BaYAgSe2S [Cmcm], at 600 K by r²SCAN+rVV10 -> frequency below which heat is carried in 100 nm grains (50%) 47 cm-1, frequency below which heat is carried in 100 nm grains (90%) 119 cm-1
AlZnPS [R3m], T = 600 K by r²SCAN -> lattice thermal conductivity (a) 10 W/(m K), lattice thermal conductivity (b) 10 W/(m K), lattice thermal conductivity (c) 8.5 W/(m K)
SnSe2 [I-42d] by r²SCAN+rVV10 (remark: without LO-TO splitting) -> highest zone-center phonon 244 cm⁻¹
InBaP [Pnma], T = 300 K by r²SCAN+rVV10 -> lattice thermal conductivity 3.3 W/(m K), isotopically pure lattice thermal conductivity 3.3 W/(m K), lattice thermal conductivity in 100 nm grains 2.0 W/(m K), lattice thermal diffusivity 2.5 mm²/s, isochoric heat capacity 1.33 MJ/(m³ K), heat capacity weighted anharmonic linewidth percent of frequency 2.5